Calculated properties

According to HSE06, Er on Mo's site in 3R-MoS2 [R3m] has a distance between Er and its nearest neighbor S in the -1 charge state of 2.58 angstrom, a Δr(Er) from the lattice site, q = -1 of 0.01 angstrom, a distance between Er and its nearest neighbor S in the -2 charge state of 2.58 angstrom, a Δr(Er) from the lattice site, q = -2 of 0.01 angstrom, a distance between Er and its nearest neighbor S in the -3 charge state of 2.58 angstrom and a Δr(Er) from the lattice site, q = -3 of 0.02 angstrom.